First-principles data

compound  symmetry  method  result
Zr3NbC4  R-3m  r2SCAN+DMFT at 600 K with a fixed double counting, paramagnetic  energy gap from paramagnetic DMFT 0.0 eV; DMFT mass enhancement 1.02; instantaneous local moment from dynamical mean-field theory 1.639 μ_B
Heusler Co2MnSb  Fm-3m  PBEsol+DMFT at 600 K with a fixed double counting, paramagnetic  energy gap from paramagnetic DMFT 0.0 eV; maximum root-mean-square z component of the instantaneous local moment in DMFT 3.73 μ_B; largest long-lived local moment of the paramagnet along a single axis from dynamical mean-field theory 3.60 μ_B